Computed values

Within r2SCAN, ordered Sn0.375Ge0.625 [Cm] (+1% biaxial strain parallel to (001)) is found to have a computed band gap of 0.00 eV. ordered AlP0.5Sb0.5 [R3m] (at p = 2 GPa) was studied in HSE06, where its computed band gap equals 1.04 eV.